With r2SCAN, we obtain for the (100) surface of Ti5Si4 in Pnma (ending in Si over Ti3Si2) a work function of 3.86 eV.
Calculations on the (001) surface of CePdIn4 in Cmcm (ending in In over In and CePdIn) with r2SCAN yield a work function of 4.18 eV.
With r2SCAN, we obtain for Sr4YIn5(001) in P4/mmm (outermost layer Sr, subsurface In, Sr, In, Sr and In) a work function of 2.71 eV.
With r2SCAN, we obtain for C14 Laves phase TiFe2(10-10) in P63/mmc (outermost layer Ti2Fe, subsurface 2 Fe) a work function of 4.14 eV.
With r2SCAN, we obtain for BaPtAuSn2(101) in P4/nmm (outermost layer AuSn, subsurface PtSn) a work function of 4.55 eV.
With r2SCAN, we obtain for the (100) surface of B2 ZrPd in Pm-3m (ending in half a plane of Pd over Zr) a work function of 4.34 eV.
Calculations on the (001) surface of YCo4B4 in P42/nmc (ending in 2 Co over 2 B) with r2SCAN yield a work function of 4.68 eV.
With r2SCAN, we obtain for La4Ni2Zn3(100) in P2/m (outermost layer La, subsurface Zn) a work function of 2.36 eV.